Calculated properties

Compound & Symmetry & Case & Method & Result \\
\hline
hexagonal Y2O2S & P-3m1 & +2% (11-20) biaxial strain & PET-OMat-S (machine-learned potential) & V/N 17.0 Å³ per atom \\
SiC4 & R3m & +2% equibiaxial strain in (0001), other strain components zero & MEAM (force field) & total energy per atom referenced to zero strain 11.41 meV/atom; direction-averaged in-plane stress σip (positive for tension) 12.25 GPa \\
Mn2FeNi & P4/mmm & -1.5% (100) biaxial strain & MACE-MPA-0 (machine-learned potential) & total energy per atom referenced to zero strain 1.476 meV/atom; direction-averaged in-plane stress σip (positive for tension) -1.220 GPa \\
1T-TiSSe & - & - & TPSS & N(EF) 0.185 states/eV per atom; mean Fermi velocity ⟨vF⟩ 2.866 10⁵ m/s \\